Compound & Case & Functional & Remark & Result \\
\hline
the aqueous cleavage of the Hf-O bond of HfF3-OSi(OH)3 (a cluster model of a silicate of Hf) by H3PO4 & 3 further explicit waters, etchant at 1 mol/L, a path on which the metal first binds the new group & r2SCAN-D4/SMD//B3LYP-D4 & this method missed its lab check; no saddle was found, so a constrained structure stands in for it; includes the metal's uptake of water; the metal may hold too few waters; forms with a further bridge, which can be much lower, were left out & Gibbs free energy change at 25 °C from the separated reactants to transition state 1 (Hf-O bond-forming step) -34.8 kJ/mol; ΔG‡ of TS4 (Hf–O bond scission) measured from the separated reactants at 25 °C -43.9 kJ/mol \\
the aqueous cleavage of the Si-C bond of Si(CH2SiH3)2(OH)-CH2SiH3 (a cluster model of SiC or SiCO) by F⁻ & 3 further explicit waters, etchant at 1 mol/L, associative path & ωB97M-V/SMD//B3LYP-D4 & this method missed its lab check; in ωB97M-V/SMD it lies below a neighboring minimum, so is no barrier from that side & Gibbs free energy change at 25 °C from the separated reactants to transition state 1 (Si-F bond-forming step) 59.6 kJ/mol \\